First-principles data

According to MACE-MPA-0 (machine-learned potential), a Pb dopant on an In site (Pb_{In}) in InScLa2O6 in P21/c (on 1 of 4 sublattice sites) has a substitution energy E_sub of 2.45 eV.
At the DFT-LDA level, the (010) surface of CaLa2ZrO6 in P21/c (6.0 Å film) shows an ionisation energy of 5.39 eV.